Computed values

Task: estimate the HSE06 result for the neutral Ni vacancy (VNi) (next to 8 Al, 5 Ni and 1 Pt) in PtNi3Al4 [I4/mmm, No. 139] (32-atom host supercell).
Answer: density of states within about 0.4 eV of the Fermi energy 0.306 states/eV per atom